DFT results

formula; symmetry; case; method; remark; surface formation energy [J/m^2]
lanthanum selenide LaSe2; P21/c, monoclinic; (001) surface plane, 16.8 Å film; PET-OMat-S (machine-learned potential); -; 0.63
ScAgZnAl; F-43m; (110) surface, 9.1 Å film; r2SCAN+SOC; -; 1.23
TaMo6 intermetallic; R-3, rhombohedral; (11-20) surface plane, 5.9 Å film; DFT-PBEsol; -; 3.47
niobium nickel silicide NbNiSi; P4/nmm, tetragonal; (100) surface plane, 5.3 Å film; DFT (LDA); doubtful: it includes the strain energy of another functional's geometry; 3.05
zirconium cobalt germanide Zr3CoGe2; Pnma, orthorhombic; (100) surface plane, 10.6 Å film; HSEsol; doubtful: it includes the strain energy of another functional's geometry; 1.91
copper iron aluminum oxide Cu2FeAlO4; P-3m1, trigonal; (10-10) surface plane, 4.9 Å film; DFT-PBEsol; doubtful: the run may have ended in a false, metastable or unconverged electronic or spin state; 0.81
BeZn2SeTe2(11-20) surface; P3m1, trigonal; 4.1 Å film; DFT-r2SCAN; -; 0.27
rhodium zinc antimonide Rh3Zn2Sb; P-3m1, trigonal; (11-20) surface plane, 8.7 Å film; PET-OMAD-S (machine-learned potential); -; 1.25
Ba5Sb4; Cmce; (001) surface, 9.0 Å film; DFT-HSE06; -; 0.38
Au5Ag4 intermetallic; I4/mmm, tetragonal; (100) surface plane, 4.3 Å film; DFT-HSE06; doubtful: it includes the strain energy of another functional's geometry; 1.04
Sr2PtIn6 intermetallic; P-3m1, trigonal; (10-10) surface plane, 5.7 Å film; DFT-r2SCAN; -; 0.52
rubidium mercury oxide Rb4Hg2O; C2/m, monoclinic; (010) surface plane, 10.6 Å film; MACE-MPA-0 (machine-learned potential); -; 0.10
Rh3Ni2CuAl6 intermetallic; C2/m, monoclinic; (001) surface plane, 6.2 Å film; r2SCAN+rVV10; -; 1.96
FeSi2; P4/mmm; (001) surface, 5.1 Å film; DFT-HSE06; doubtful: it includes the strain energy of another functional's geometry; 2.46
PdNiGe2; P21/m; (010) surface, 7.0 Å film; MACE-MPA-0 (machine-learned potential); -; 1.14
BaCaZnBi2; Cmc21; (100) surface, 9.5 Å film; vdW-DF3-opt1; doubtful: it includes the strain energy of another functional's geometry; 0.70